First-principles data

With HSE06, we obtain for scandium lanthanum bismuth oxide (Sc4La3BiO12) (P1) (remark: doubtful: it includes the strain energy of another functional's geometry) a mixing energy relative to ScBiO3 and ScLaO3 in the Cc structure of 5.192 meV/atom.